DFT results

At the PBEsol level, CuTlSn$_{2}$P$_{4}$ (No. 82) shows a ρ$_{calc}$ of 5.572 g/cm³, a mean nearest-neighbour distance of 2.379 Å, an a-axis lattice constant of 5.727 Å, a length of lattice vector c of 11.44 Å and an average distance from the Tl site to its 4 nearest neighbors of 2.595 Å.
At the PBEsol level, InAuN2 (R-3m, no. 166) shows a ρ$_{calc}$ of 11.34 g/cm³, a mean nearest-neighbour distance of 2.311 Å, an a-axis lattice constant of 3.299 Å, a length of lattice vector c of 15.84 Å and an average distance from the Au site to its 6 nearest neighbors of 2.305 Å.
At the PBE level, Sr$_{4}$Sn$_{3}$ (No. 220) shows a ρ$_{calc}$ of 4.483 g/cm³, a mean nearest-neighbour distance of 3.417 Å, an a-axis lattice constant of 10.15 Å and an average distance from the Sn site to its 8 nearest neighbors of 3.517 Å.
At the PBE level, Cu$_{2}$ScAlO$_{4}$ (No. 164) shows a ρ$_{calc}$ of 4.687 g/cm³, a mean nearest-neighbour distance of 1.900 Å, an a-axis lattice constant of 3.063 Å, a length of lattice vector c of 11.47 Å and an average distance from the Sc site to its 6 nearest neighbors of 2.080 Å.